Computed values

Ni, (0001) slab, about 12 Å thick, with Au for the outermost Ni / DFT (PBEsol) / work function Φ 5.10 eV
As6 Re4 S3 (R3m, #160), Nb<sub>Re</sub> (next to 3 As, 3 Re and 3 S), 1 in 8 / DFT (LDA) (remark: doubtful: it includes the strain energy of another functional's geometry) / energy of substitution -0.09 eV
Ga (Cmce, #64) / WC / density of electronic states g(E) within roughly 0.4 eV on either side of the Fermi level 0.247 states/eV per atom
Ta<sub>2</sub>GaC MAX phase, (11-20) face, 4.6 Å film / DFT (PBEsol) / work function Φ 3.90 eV
MnZn (Pm-3m), (110) surface, 4.2 Å film / DFT (PBEsol) (remark: doubtful) / DOS spin polarization near E<sub>F</sub> -64.69 %
Cd3ZnSe2S2 (Pmm2) / DFT (PBE) / V/N 26.2 A^3/atom
C2 Ga1 V1 (P3m1, #156) / DFT (PBEsol) / lowest ω<sub>opt</sub>(Γ) (< 0 if imaginary) 65.21 cm-1
Ti2CN (R-3m) / DFT (PBEsol) / density of electronic states g(E) within roughly 0.2 eV on either side of the Fermi level 0.325 states/eV per atom / average v<sub>F</sub> 6.098 10⁵ m/s
wurtzite GaP (P63mc), (11-20) surface, 7.7 Å film / HSE06@PBE / EA 3.54 eV; vs measured: GaP (F-43m): electron affinity 4 eV (300 K)
Al1 Ga2 In1 O6 (R3, #146), neutral Ga<sub>Al</sub>, 40-atom cell / TPSS / calculated max. energy gap near E<sub>F</sub> 2.697 eV / calculated gap between the highest occupied and lowest unoccupied levels 2.697 eV
Al1 In1 S3 (P6<sub>3</sub>/mmc, #194), neutral V<sub>S</sub> (3-fold site), 30-atom cell / HSE06@PBE / calculated max. energy gap near E<sub>F</sub> 1.504 eV / calculated gap between the highest occupied and lowest unoccupied levels 1.504 eV
Al1 N1, (10-10) face, 5.4 Å film / PBEsol+D3(BJ) / VBM depth below vacuum 5.75 eV; vs measured: Al1 N1 (P63mc): ionisation energy 9.5 eV (air-exposed epitaxial film, unchanged after sputter and anneal, synchrotron ARUPS)